PBEsol gives NaSrIrH₆ (F4̄3m) a bulk modulus of 41 GPa.
HISS predicts that LaAlSe₂ (Pmn2₁) has a bulk modulus of 53 GPa.
PBEsol gives HfPtNiZn (F4̄3m) a bulk modulus of 184 GPa.
HSE06 gives Rb₅H₄Cl (Immm) a bulk modulus of 12 GPa.
PBEsol predicts that Cu₄SnTe₄ (I4̄2m) has a bulk modulus of 56 GPa.
PBEsol gives Sc₄Si₃Ge (Cm) a bulk modulus of 106 GPa.
MACE-MPA-0 (machine-learned potential) gives Al₅As₂Sb₃ (R3m) a bulk modulus of 58 GPa.
r2SCAN predicts that Y₂La₂ON₃ (Pm) has a bulk modulus of 147 GPa.
PET-OMat-S (machine-learned potential) gives K₂CrH₅ (P4/mmm) (remark: not the ground state) a bulk modulus of 20 GPa.
HSE06 predicts that CsMgN₃O₆ (R3) has a bulk modulus of 28 GPa.
PET-MAD-S 1.6 (machine-learned potential) predicts that Sc₄GaN₅ (R3̄m) has a bulk modulus of 212 GPa.
PBEsol predicts that La₄Sc₄SeS (C2/m) has a bulk modulus of 49 GPa.
PET-OMAD-S (machine-learned potential) predicts that Sr6SeTe5 (C2/m) has a bulk modulus of 35 GPa.
SG4 gives CdSiCl6 (R-3) a bulk modulus of 28 GPa.
SevenNet-0 (machine-learned potential) predicts that Nb₂IrRh (P4/mmm) has a bulk modulus of 238 GPa.
PBEsol gives Ac₄Se₃SBr₄ (I4̄2m) a bulk modulus of 47 GPa.
PET-OMat-S (machine-learned potential) gives Cu2CdSiSe3Te (Cm) a bulk modulus of 56 GPa.
PET-OMAD-S (machine-learned potential) gives YGe₃ (Pm3̄m) a bulk modulus of 80 GPa.
PBEsol predicts that Rb₂NaNbSe₄ (I4̄2m) has a bulk modulus of 17 GPa.
PET-MAD-S 1.6 (machine-learned potential) predicts that Sn₂Ge₅C (R3m) has a bulk modulus of 44 GPa.
PET-OMat-S (machine-learned potential) predicts that TiRhZn (P4mm) has a bulk modulus of 132 GPa.
PBEsol gives Pb3Sn3S4Se2 (P3m1) a bulk modulus of 58 GPa.
PBEsol gives Nb₃Ru₂Mo (Amm2) a bulk modulus of 236 GPa.
HISS+SOC gives BaCa₄Bi₂O₂ (Pmm2) a bulk modulus of 50 GPa.